Simulation summary

transition-state theory on r2SCAN+rVV10 (no better than guessing on published processes) predicts that the initial uptake of MoCl5 after the inhibitor acetic acid (100 Pa; a layer with a one-molecule gap in each cell wherever it stays) on bare W(110) versus amorphous Si₃N₄ with 4.3 NH₂ and 4.3 NH per nm² (precursor supplied at 10 Pa) (remark: this method missed its lab check on sticking probabilities; first steps on ideal surfaces, not a film's selectivity; one patch of a glass that a learned potential made; the limits are for a further step that takes 1 s or no time; the slab has a lower form; this approach missed its lab check on selectivity; uptake on Si3N4 is rough; uptake on W(110) is rough) has a lower limit of log10 of the uptake rate on W(110) over that on Si3N4 (400 °C) of -4.4 and a upper limit of log10 of the uptake rate on W(110) over that on Si3N4 (400 °C) of 0.2.